First-principles data

Calculations on a neutral missing gold atom in Ti3AuN (Pm-3m) (35-atom supercell) with r2SCAN+rVV10 yield an average DOS within approximately ±0.4 eV of the Fermi level of 0.776 states/eV per atom, a degree of spin polarisation around EF of 23.30 %, a net μ_spin per cell of 6.372 μ_B and a largest atomic spin magnetic moment of 0.276 μ_B.

Calculations on arsenic at the germanium position in Si2GeSn (P-3m1) (1 of 8 replaced) with PBEsol yield an average DOS within approximately ±0.4 eV of the Fermi level of 0.158 states/eV per atom.

With HSE06, we obtain for Au3Sn2Bi (P21/m) an average DOS within approximately ±0.4 eV of the Fermi level of 0.378 states/eV per atom.

With optPBE-vdW, we obtain for Mg2FeGa3 (Cmcm) an average DOS within approximately ±0.4 eV of the Fermi level of 0.449 states/eV per atom, a degree of spin polarisation around EF of -15.23 % and a largest atomic spin magnetic moment of 1.552 μ_B.

Calculations on PdPt3Cu4 (Im-3m) with PBEsol (remark: doubtful: the average over energy may be far from the value at the Fermi level itself, and can even change the other way) yield an average DOS within approximately ±0.4 eV of the Fermi level of 1.174 states/eV per atom.

With PBEsol, we obtain for HfZr5In6 (Immm) an average DOS within approximately ±0.4 eV of the Fermi level of 0.676 states/eV per atom.

Calculations on Ba2Mg6Sn3 (P31m) with WC yield an average DOS within approximately ±0.4 eV of the Fermi level of 0.362 states/eV per atom.

With HSE06, we obtain for zinc at the gallium position in ScGaAl (P-6m2) (1 of 12 replaced) an average DOS within approximately ±0.4 eV of the Fermi level of 0.289 states/eV per atom.

With MS-B86bl, we obtain for Y5SnTe4 (I4/m) an average DOS within approximately ±0.4 eV of the Fermi level of 0.463 states/eV per atom.

Calculations on Zr2CoZn (P4/mmm) with PBEsol yield an average DOS within approximately ±0.4 eV of the Fermi level of 0.766 states/eV per atom and a largest atomic spin magnetic moment of 0.902 μ_B.

Calculations on iron at the nickel position in W6PtNi (P4/mmm) (1 of 4 replaced) with BEEF-vdW yield an average DOS within approximately ±0.4 eV of the Fermi level of 0.849 states/eV per atom, a degree of spin polarisation around EF of -3.98 % and a largest atomic spin magnetic moment of 1.924 μ_B.

With SCAN+rVV10, we obtain for a neutral Al-on-Ni antisite in Hf2NiAl3 (P63/mmc) (36-atom cell) an average DOS within approximately ±0.4 eV of the Fermi level of 0.729 states/eV per atom.

Calculations on Ge15C (P1) with HSE06 yield an average DOS within approximately ±0.4 eV of the Fermi level of 0.033 states/eV per atom.

Calculations on a neutral missing carbon atom in Mn4ZnGaC2 (P-6m2) (32-atom supercell) with HISS yield an average DOS within approximately ±0.4 eV of the Fermi level of 0.273 states/eV per atom, a degree of spin polarisation around EF of -9.92 %, a net μ_spin per cell of 49.17 μ_B and a largest atomic spin magnetic moment of 3.515 μ_B.

Calculations on the (010) surface of SrPt2As2 (P21/c) (8.9 Å film) with HSE06 (remark: doubtful: the cells may differ in a second way, such as a distortion that only some of them made, so their differences needn't come from the stated change) yield an average DOS within approximately ±0.4 eV of the Fermi level of 0.346 states/eV per atom.

Calculations on LaRu2AlO6 (Pmn21) with r2SCAN yield an average DOS within approximately ±0.4 eV of the Fermi level of 0.585 states/eV per atom.

Calculations on Ga substituting for Au in Au4Cu4Ge (I4/mmm) (1 in 12) with HISS yield an average DOS within approximately ±0.4 eV of the Fermi level of 0.234 states/eV per atom.

With PBEsol, we obtain for a neutral O vacancy in NiSbO2 (C2221) (32-atom cell) an average DOS within approximately ±0.4 eV of the Fermi level of 0.274 states/eV per atom, a degree of spin polarisation around EF of -37.13 %, a net μ_spin per cell of 6.213 μ_B and a largest atomic spin magnetic moment of 0.938 μ_B.

With r2SCAN, we obtain for Mo2CuAl9 (P312) an average DOS within approximately ±0.4 eV of the Fermi level of 0.457 states/eV per atom.

Calculations on MnAu2Ga (Fm-3m) with r2SCAN+rVV10 yield an average DOS within approximately ±0.4 eV of the Fermi level of 0.344 states/eV per atom, a degree of spin polarisation around EF of -21.37 % and a largest atomic spin magnetic moment of 4.227 μ_B.

Calculations on a neutral Au-on-Pd antisite (4-fold site) in Ba2Pd3AuSn4 (P-4m2) (30-atom cell) with r2SCAN yield an average DOS within approximately ±0.4 eV of the Fermi level of 0.490 states/eV per atom.

With HSE06, we obtain for AgCuZnGeTe4 (I-4) an average DOS within approximately ±0.4 eV of the Fermi level of 0.030 states/eV per atom.

Calculations on a neutral arsenic-on-rhodium antisite defect in Ca2Rh3As (R-3m) (24-atom supercell) with PBEsol yield an average DOS within approximately ±0.4 eV of the Fermi level of 0.505 states/eV per atom.

With r2SCAN, we obtain for a neutral missing copper atom (14-fold site) in CaCu6As2 (P4/mmm) (36-atom supercell) an average DOS within approximately ±0.4 eV of the Fermi level of 0.323 states/eV per atom.

With OFR2, we obtain for a neutral missing titanium atom (site 1 of 2) in Ti4InSnC2 (P-6m2) (32-atom supercell) an average DOS within approximately ±0.4 eV of the Fermi level of 0.410 states/eV per atom.

With vdW-DF2, we obtain for a neutral B interstitial in Ba2MoO4 (I4/mmm) (35-atom cell) an average DOS within approximately ±0.4 eV of the Fermi level of 0.376 states/eV per atom.

Calculations on a neutral nitrogen interstitial in Sc6ZnAl5 (Cmmm) (36-atom supercell) with r2SCAN yield an average DOS within approximately ±0.4 eV of the Fermi level of 0.440 states/eV per atom.

Calculations on F substituting for B in α-MoB2 (P6/mmm) (1 in 16) with BEEF-vdW yield an average DOS within approximately ±0.4 eV of the Fermi level of 0.469 states/eV per atom.

With HSE06, we obtain for a neutral missing molybdenum atom in TiNbMo2Al12 (I4/mmm) (32-atom supercell) an average DOS within approximately ±0.4 eV of the Fermi level of 0.185 states/eV per atom.

With HSE06, we obtain for calcium at the barium position in BaAuZn2Ga (I4mm) (1 of 5 replaced) an average DOS within approximately ±0.4 eV of the Fermi level of 0.393 states/eV per atom.

Calculations on a neutral missing gallium atom (3-fold site) in Zr2Cu2Ga3 (P21/m) (28-atom supercell) with HISS yield an average DOS within approximately ±0.4 eV of the Fermi level of 0.334 states/eV per atom.

Calculations on tin at the aluminum position (site 1 of 3) in La2PdCu3Al4 (P-4m2) (1 of 16 replaced) with HSE06 yield an average DOS within approximately ±0.4 eV of the Fermi level of 0.529 states/eV per atom.